Calculated properties

Within r²SCAN, tetragonal InTi2 (#139) (remark: doubtful) is found to have a Drude plasma energy (along c) of 3.312 eV. Within PBEsol, rhombohedral Sb (R-3m) (-2% biaxial strain in the (0001) plane) is found to have a Drude plasma energy (along c) of 2.887 eV, a resistivity times mean free path, ρλ (along c) of 40.51 10⁻¹⁶ Ω m², an energy relative to the unstrained cell of 7.260 meV/atom, a mean in-plane stress, positive in tension of -1.667 GPa and a mean Fermi velocity of 6.233 10⁵ m/s. Within PBEsol, NbCo2Al (P4/mmm) (on the lattice of NbRu2Al) is found to have a Drude plasma energy (along c) of 3.419 eV, a resistivity times mean free path, ρλ (mean over directions) of 17.65 10⁻¹⁶ Ω m², a resistivity times mean free path, ρλ (in the basal plane) of 16.05 10⁻¹⁶ Ω m² and a resistivity times mean free path, ρλ (along c) of 22.05 10⁻¹⁶ Ω m². Within PBEsol, tetragonal HfTi2C3 (#139) (remark: doubtful) is found to have a Drude plasma energy (along c) of 3.054 eV.